DFT results

PBEsol gives neutral Va_As (site 3 of 5) in Ga2InB2As5 in Cm (30-atom cell, chemical potentials of the pure elements) (remark: doubtful: it relaxed to a cell whose proportions differ from the given one's by over 8%) an energy of formation of 2.98 eV.
HSE06+D3(BJ) predicts that neutral Se_i in Cu2CaSb2O4Se2 in I4/mmm (44-atom cell, chemical potentials of the pure elements) (remark: doubtful: it includes the strain energy of another functional's geometry) has an energy of formation of 0.65 eV.
r²SCAN gives neutral Va_P (site 1 of 4) in Al2InP3 in R3 (48-atom cell, chemical potentials of the pure elements) an energy of formation of 5.24 eV.
PET-MAD-S 1.6 (machine-learned potential) gives a neutral H interstitial in SrPb2SnTe4 in P4/mmm (32-atom cell, from the pure elements) an energy of formation of 1.06 eV.
AM05 predicts that neutral Va_Nb in Ni2Nb in I4/mmm (Ni-rich case, periodic cell with 27 atoms) (remark: doubtful: it includes the strain energy of another functional's geometry) has an energy of formation of 2.79 eV.
r²SCAN predicts that neutral Ca_i in Au5PdCa8 in I-4 (28-atom cell, chemical potentials of the pure elements) has an energy of formation of 1.26 eV.
HSE06 gives a neutral Pt vacancy in ZrPtSi2 in P21/m (32-atom cell, from the pure elements) (remark: doubtful: it includes the strain energy of another functional's geometry) an energy of formation of 3.63 eV.
PBEsol gives neutral Va_Si (site 3 of 4) in Sn4Si4CGe7 in Pm (32-atom cell, chemical potentials of the pure elements) an energy of formation of 0.99 eV.
r2SCAN+D3(BJ) gives a neutral S-on-Pt antisite in HfPtS4 in P-3m1 (24-atom cell, from the pure elements) an energy of formation of 2.95 eV.
r²SCAN gives neutral Va_Cu (next to 6 Cu and 8 Zr) in Cu3RhZr4 in R-3m (32-atom cell, chemical potentials of the pure elements) an energy of formation of 1.20 eV.
PET-OMat-S (machine-learned potential) predicts that neutral S_Se (site 2 of 2) in ReW3S4Se4 in Pmm2 (24-atom cell, chemical potentials of the pure elements) (remark: doubtful: it includes the strain energy of another functional's geometry) has an energy of formation of -0.51 eV.
LDA predicts that neutral Pb_i in Sn4PbTe5 in C2/m (30-atom cell, chemical potentials of the pure elements) (remark: doubtful: it includes the strain energy of another functional's geometry) has an energy of formation of 1.18 eV.
SOGGA gives a neutral S-on-Se antisite (site 2 of 2) in Cd7S4Se2Te in R3m (42-atom cell, from the pure elements) (remark: doubtful: it includes the strain energy of another functional's geometry) an energy of formation of -0.05 eV.
rVV10 predicts that a neutral Sn vacancy in SnZrO3 in R-3 (40-atom cell, from the pure elements) has an energy of formation of 4.12 eV.
r2SCAN+rVV10+SOC gives neutral Ge_Ga (5-fold site) in Ga3Zn4Ba2Ge in C222 (30-atom cell, chemical potentials of the pure elements) (remark: doubtful: it includes the strain energy of another functional's geometry) an energy of formation of -0.36 eV.
PBEsol gives a neutral Al interstitial in CaAlAsO in P63mc (32-atom cell, from the pure elements) an energy of formation of 4.32 eV.
PET-OMat-S (machine-learned potential) gives neutral Va_Nb (site 2 of 5) in MnWNb14 in P4/mmm (32-atom cell, chemical potentials of the pure elements) an energy of formation of 2.39 eV.
PBEsol gives a neutral Al interstitial in Sc3PtGa2Al3 in P-62m (27-atom cell, from the pure elements) an energy of formation of 3.73 eV.
PET-OMat-S (machine-learned potential) gives neutral Va_Ru in RuMo3 in Pm-3n (Ru-rich case, periodic cell with 32 atoms) an energy of formation of 2.65 eV.
PET-OMat-S (machine-learned potential) predicts that neutral Va_Sn (8-fold site) in Sn5AgSr2 in I4mm (32-atom cell, chemical potentials of the pure elements) has an energy of formation of 0.82 eV.
r²SCAN gives a neutral Ga vacancy (3-fold site) in Sr5Ga9 in C2/m (42-atom cell, Sr-rich) an energy of formation of 1.10 eV.
LDA predicts that neutral Va_Ge in Ru3Mo2Si3Ge2 in P2/m (30-atom cell, chemical potentials of the pure elements) (remark: doubtful: it includes the strain energy of another functional's geometry) has an energy of formation of 1.58 eV.
PET-MAD-S 1.6 (machine-learned potential) gives neutral Cu_Te in CuLaCaSe2Te in Cmcm (36-atom cell, chemical potentials of the pure elements) an energy of formation of 3.66 eV.
LDA predicts that neutral Al_Ga in Al3GaN3P in Amm2 (64-atom cell, chemical potentials of the pure elements) (remark: doubtful: it includes the strain energy of another functional's geometry) has an energy of formation of -1.11 eV.
vdW-DF-cx gives neutral S_Pb (site 3 of 4) in Sn3Pb4S7 in Imm2 (28-atom cell, chemical potentials of the pure elements) (remark: doubtful: it includes the strain energy of another functional's geometry) an energy of formation of 3.02 eV.
PBEsol gives neutral Va_Ti (site 2 of 3) in Ti5Te in Cmmm (Ti-rich case, periodic cell with 36 atoms) an energy of formation of 1.83 eV.
PET-OMat-S (machine-learned potential) gives neutral Va_Cu (10-fold site) in Cu8Ni4Y in C2/m (26-atom cell, chemical potentials of the pure elements) an energy of formation of 1.30 eV.
r²SCAN predicts that neutral Va_Sc in NbSc6O12 in R-3 (38-atom cell, chemical potentials of the pure elements) has an energy of formation of 12.54 eV.
PBEsol predicts that neutral Va_Ba in InAg2BaSe4 in I-42m (32-atom cell, chemical potentials of the pure elements) has an energy of formation of 6.00 eV.
optPBE-vdW gives neutral Y_Ag in AgYBaSSe2 in Cmcm (36-atom cell, chemical potentials of the pure elements) (remark: doubtful: it includes the strain energy of another functional's geometry) an energy of formation of -0.21 eV.
HSE06+D3(BJ) predicts that neutral Va_I (site 1 of 3) in Mg2BrI3 in Pm (24-atom cell, chemical potentials of the pure elements) (remark: doubtful: it includes the strain energy of another functional's geometry) has an energy of formation of 4.16 eV.
PBEsol gives neutral H_i in Au2IrSc in P4/mmm (32-atom cell, chemical potentials of the pure elements) an energy of formation of 0.72 eV.